Calculated properties

[PBE+D3(BJ)] Ta₂ZnS₄ (space group #164) (remark: doubtful): average DOS within approximately ±0.4 eV of the Fermi level = 0.176 states/eV per atom
[PBEsol] SnSi4C3Ge2 (space group Cm), B substituting for C (site 1 of 3), 16.7% B: average DOS within approximately ±0.4 eV of the Fermi level = 0.190 states/eV per atom